Computed values

[DFT (PBE)] GeSe, sheet, -1.5% biaxial strain in its plane: ΔE vs. the undeformed cell = 4.017 meV per atom, average in-plane stress (tensile positive) = -0.909 N/m
[DFT-LDA] HgCaOS [P6₃mc, No. 186], +1.6% (0001) biaxial strain: ΔE vs. the undeformed cell = 3.438 meV per atom, ⟨σ∥⟩ (tension positive) = 1.794 GPa
[PBE+D3(BJ)] ordered In₀.₇₅Ga₀.₂₅Se [P3m1, No. 156], -2% (10-10) biaxial strain: ΔE vs. the undeformed cell = 4.119 meV per atom, ⟨σ∥⟩ (tension positive) = -1.231 GPa
[Stillinger-Weber (force field)] HgCdSTe [Pmm2, No. 25], -1% (001) biaxial strain: ΔE vs. the undeformed cell = 1.103 meV per atom, ⟨σ∥⟩ (tension positive) = -0.613 GPa
[DFT (PBE)] B4 MgO, -1% (10-10) biaxial strain: ΔE vs. the undeformed cell = 1.342 meV per atom, ⟨σ∥⟩ (tension positive) = -1.601 GPa
[SevenNet-0 (machine-learned potential)] MoCrN₂ [Pmm2, No. 25], -0.5% (001) biaxial strain: ΔE vs. the undeformed cell = 0.832 meV per atom, ⟨σ∥⟩ (tension positive) = -2.838 GPa
[DFT (PBEsol)] ordered Sn₁.₅Ge₁.₅N₄ [Pm, No. 6], +2% (001) biaxial strain: ΔE vs. the undeformed cell = 6.311 meV per atom, ⟨σ∥⟩ (tension positive) = 3.615 GPa
[non-SCC DFTB (tight binding)] SiO2 [P6222], +2.4% biaxial strain in the (10-10) plane, other dimensions held: ΔE vs. the undeformed cell = 15.48 meV per atom, ⟨σ∥⟩ (tension positive) = 7.617 GPa